Simulation summary

r2SCAN gives hafnium incorporated on the tantalum sublattice (HfTa) in wolframite-type TaScO$_4$ (on 1 of 4 sublattice sites) a unit-cell edge length a of 4.834 angstrom, a lattice parameter b of 5.702 angstrom, a c of 5.155 angstrom, a ⟨d$_{NN}$⟩ (dopant site, 6-fold coordination) of 2.087 angstrom and a ΔV$_{atom}$/V$_{atom}$ of 1.657 %.

AM05 predicts that cobalt incorporated on the niobium sublattice (CoNb) in anti-NiAs-type NbN (on 1 of 24 sublattice sites) has a DOS within ~0.4 eV of E$_F$ of 0.291 states/eV per atom, a spin polarisation of the electronic states near the Fermi level of -17.89 %, a total spin moment m$_s$ of the cell of 2.092 Bohr magnetons and a largest single-site spin moment (m$_{max}$) of 1.772 Bohr magnetons.

WC predicts that trigonal NiPd (11$\bar{2}$0) in #156 (7.9 Å thick film) has a work function φ of 4.53 eV.

PBEsol0 gives manganese incorporated on the rhodium sublattice (MnRh) in rhombohedral RhKTe$_2$ in #166 (on 1 of 7 sublattice sites) a calculated maximum bandgap in the neighbourhood of the Fermi energy of 1.115 eV, a calculated HOMO-LUMO energy gap ΔE$_{HL}$ of 0.000 eV, a total spin moment m$_s$ of the cell of 4 Bohr magnetons and a largest single-site spin moment (m$_{max}$) of 4.435 Bohr magnetons.

Experiment gives bulk As2Te3 (C2/m) a band gap of 1.0 eV (298 K). MVS gives a sheet of beta-As2Te3 in R-3m (2 layers) a calculated smallest direct gap of 0.755 eV.

PET-OMat-S (machine-learned potential) gives rhombohedral La$_2$AsBi in #166 a C44 of 43.53 GPa, a Voigt-Reuss-Hill Poisson ratio ν$_{VRH}$ of 0.273, a speed of sound (longitudinal, polycrystalline) of 3.604 km/s, a polycrystalline transverse sound velocity of 2.013 km/s and a θ$_D$^el of 207.7 K.

HSE12s gives a neutral vacancy on the silicon sublattice ($\mathrm{v_{Si}}$) in trigonal VSr$_3$Si$_2$O$_8$ in #164 (42-atom simulation cell) a calculated HOMO-LUMO energy gap ΔE$_{HL}$ of 0.221 eV, a total spin moment m$_s$ of the cell of 5 Bohr magnetons and a largest single-site spin moment (m$_{max}$) of 1.336 Bohr magnetons.

r2SCAN gives aluminum incorporated on the iron sublattice (AlFe) in orthorhombic CoFeMn$_2$ in #25 (on 1 of 8 sublattice sites) a DOS within ~0.4 eV of E$_F$ of 1.138 states/eV per atom.

PBEsol predicts that a neutral Mg vacancy in Mg2LaZn4 in I4/mmm (28-atom cell, from the pure elements) has a ΔE$_f$ of 0.68 eV.

In experiments on Ga2ZnSe4 (phase not stated), the band gap is 2.2 eV (298 K, approximate value). DD-RSH-CAM gives tetragonal Ga$_2$ZnSe$_4$ in #111 a calculated maximum bandgap in the neighbourhood of the Fermi energy of 2.494 eV and a calculated HOMO-LUMO energy gap ΔE$_{HL}$ of 2.494 eV.

PBEsol predicts that orthorhombic Y$_4$CSeS in #74 has a DOS within ~0.4 eV of E$_F$ of 0.560 states/eV per atom and an E$_{mix}$ (ref. Y$_4$CS$_2$ and Y$_4$CSe$_2$, both Cmmm) of 13.52 meV per atom.

PBEsol gives trigonal Ca$_2$RaSb$_2$ (11$\bar{2}$0) in #164 (10.3 Å thick film) an ionisation energy of 3.77 eV.

r2SCAN predicts that orthorhombic SnZnCa in #62 has a unit-cell edge length a of 7.669 angstrom, a lattice parameter b of 4.647 angstrom, a c of 7.991 angstrom, a ρ of 5.228 g/cc, an average nearest-neighbour interatomic distance of 2.865 angstrom and a closest atom–atom distance of 2.725 angstrom.

HSE06 predicts that orthorhombic Au$_2$Sr$_2$Sb (010) in #71 (9.9 Å thick film) has a calculated bandgap energy of 0.00 eV.

optB86b-vdW predicts that monoclinic Sr$_6$SeTe$_5$ in #12 has a calculated maximum bandgap in the neighbourhood of the Fermi energy of 1.776 eV and a calculated HOMO-LUMO energy gap ΔE$_{HL}$ of 1.776 eV.

LDA gives neutral antisite gallium on the antimony sublattice (GaSb) (site 1 of 5) in trigonal Al$_3$Ga$_3$AsSb$_5$ in #156 (36-atom supercell, elemental reference states) (remark: doubtful: it includes the strain energy of another functional's geometry) a ΔE$_f$ of 1.38 eV.